DFT results

gallium(III) nitride (GaN), calcium-tin pair (Ca_Ga–Sn_Ga), charge +1, spin 1/2, about C1 symmetry, nucleus: Ga with 4 N at 1.93 to 1.95 Å, 4.65 Å from the atom with the most spin by HSE (remark: the isotropic part lacks core polarization) → principal ⁶⁹Ga hyperfine value (smallest in size) -2.38 MHz, principal ⁶⁹Ga hyperfine value (middle in size) -11.8 MHz, principal ⁶⁹Ga hyperfine value (largest in size) -12.1 MHz
monoclinic gallia, chlorine-zinc pair (Cl_O–Zn_Ga), charge +1, spin 1/2, on the Ga site with 4 O at a mean 1.84 Å and the O site with 3 Ga at a mean 1.91 Å, about C1 symmetry, nucleus: Ga with 4 O at 1.81 to 1.89 Å, 3.26 Å from the atom with the most spin by HSE (remark: the isotropic part lacks core polarization) → principal ⁶⁹Ga hyperfine value (smallest in size) -34.0 MHz, principal ⁶⁹Ga hyperfine value (middle in size) -34.8 MHz, principal ⁶⁹Ga hyperfine value (largest in size) -36.1 MHz